Simulation summary

Hf6Ni16Ge7 (Fm-3m), Sn substituting for Ge (site 2 of 2), 1 in 7 by PBE → density of states within about 0.4 eV of the Fermi energy 0.601 states/eV per atom
BaMoS$_{4}$ (I4$_{1}$/a, #88), (001) facet, 16.2 Å thin film by HSE06@PBE → computed band gap 2.15 eV
TiSi$_{6}$C$_{7}$ (R3m, #160), Al$_\text{Si}$ defect (site 6 of 6), Al doping level: 16.7% by PBE → computed electronic gap between occupied and empty levels 0.000 eV
InAl3P4 (I-42m), neutral In-on-Al antisite (site 1 of 2), 32-atom cell, from the pure elements by RPBE (remark: doubtful: it includes the strain energy of another functional's geometry) → energy of formation 1.18 eV
TaMo$_{3}$S$_{6}$Se$_{2}$ (Pm, #6), Cl$_\text{S}$ defect (site 2 of 6), 1/12 substitution by r²SCAN+D3(BJ) → ΔE$_{sub}$ -0.54 eV
ScGaAlN$_{3}$ (P3m1, #156), (11$\bar{2}$0) facet, 4.6 Å thin film by PBEsol → computed band gap 0.42 eV
In3Ga3PAs5 (P3m1) by PET-OMat-S (machine-learned potential) → bulk modulus B 53 GPa
SrAl$_{4}$ (I4/mmm, #139), (100) facet, 6.6 Å thin film by PBEsol → specific surface energy 0.95 J/m2
RuNi (R$\bar{3}$m, #166) by PBE → density of states within about 0.2 eV of the Fermi energy 1.406 states/eV per atom
NiO$_{8}$ICl (R3, #146), 2D sheet, 1 layer thick by rVV10 → maximum site-projected spin moment 1.523 μB
copper monoxide (P4$_{2}$/mmc, #131), (101) facet, 7.7 Å thin film by PBE → mean distance to the closest neighbouring atom 1.891 Å, vertical distance between the film's topmost and bottommost nuclei 6.232 Å, separation of the closest pair of atoms 1.854 Å
hexagonal close-packed elemental magnesium, (0001) facet, 5.2 Å thin film by PBEsol → mean distance to the closest neighbouring atom 3.175 Å, vertical distance between the film's topmost and bottommost nuclei 2.632 Å, separation of the closest pair of atoms 3.175 Å
trigonal Ga4TeSeS2 (P3m1, no. 156), neutral tellurium self-interstitial (Te_i), 32 atoms per supercell by PBE+D3(BJ) → maximum atomic displacement in the host lattice 1.496 Å
iron trigallide (P4$_{2}$/mnm, #136), (100) facet, 9.3 Å thin film by PET-OMat-S+D3(BJ) (machine-learned potential) → specific surface energy 1.95 J/m2
hexagonal antiperovskite BiBa$_{3}$N by PET-OMAD-S (machine-learned potential) → V/N 33.4 A^3/atom
Sn$_{2}$CGe (P3m1, #156), (11$\bar{2}$0) facet, 3.9 Å thin film by LDA → computed band gap 0.25 eV
WPBr, 2D sheet by PBEsol (remark: doubtful) → electron affinity (EA) 2.85 eV
HfMoN$_{2}$ (P$\bar{6}$m2, #187), Hf$_\text{Mo}^{0}$ defect, 36-atom simulation cell, with respect to the elemental phases by revPBE (remark: doubtful: it includes the strain energy of another functional's geometry) → energy of formation -3.93 eV
In$_{2}$Ga$_{6}$Te$_{2}$SbSe$_{5}$ (Pm, #6), near configuration by LDA (remark: doubtful: it includes the strain energy of another functional's geometry) → binding energy E$_{b}$ of the defect pair (negative for attraction) 0.028 eV
ordered In$_{0.5}$Al$_{0.5}$N (P3m1, #156), V$_\text{N}^{0}$ defect (site 1 of 8), 48-atom simulation cell, with respect to the elemental phases by PBE → energy of formation 4.38 eV
MoRuP (P31m), neutral H interstitial, 27-atom cell, from the pure elements by PET-OMat-S (machine-learned potential) → energy of formation 0.82 eV
graphite (carbon) (P6$_{3}$/mmc, #194) by rev-vdW-DF2 → cell length a 2.465 Å, c 6.603 Å, calculated density 2.296 g/cm^3, mean distance to the closest neighbouring atom 1.423 Å, average spacing between neighboring layers 3.302 Å [expt.: a = 2.456, c = 6.706 Å (graphite), density 2.3 g/cm³ (graphite, HOPG)]
carborundum (R$\bar{3}$m, #166), P$_\text{Si}$ defect, 1/14 substitution by WC (remark: doubtful: it includes the strain energy of another functional's geometry) → ΔE$_{sub}$ 0.75 eV
ordered Ge$_{0.75}$Si$_{0.25}$ (P6$_{3}$mc, #186), (10$\bar{1}$0) facet, 3.4 Å slab, dangling bonds saturated with H by LDA → computed band gap 1.66 eV